{"compound": "Ba2SrI6", "space_group": "P-62m, No. 189", "method": "vdW-DF-cx", "magnetization M [μB per atom]": 0.00}
{"compound": "MnN", "space_group": "Cccm, No. 66", "method": "r²SCAN", "magnetization M [μB per atom]": 0.00}
{"compound": "RaBaTh2O6", "space_group": "Fm-3m, No. 225", "method": "HSE", "magnetization M [μB per atom]": 0.00}
{"compound": "Cs2CdGeTe4", "space_group": "I-42m", "method": "r²SCAN", "magnetization M [μB per atom]": 0.00}
{"compound": "C15 LuAl2", "method": "r²SCAN", "magnetization M [μB per atom]": 0.00}
{"compound": "MnGeO3", "space_group": "Fddd, No. 70", "method": "r2SCAN+U", "magnetization M [μB per atom]": 0.00}
{"compound": "SmCuTh2N4", "space_group": "P-3m1", "method": "r²SCAN", "remark": "4f moments left out", "magnetization M [μB per atom]": 0.00}
{"compound": "Cs2TiN2", "space_group": "Ibam", "method": "GGA-PBE", "magnetization M [μB per atom]": 0.00}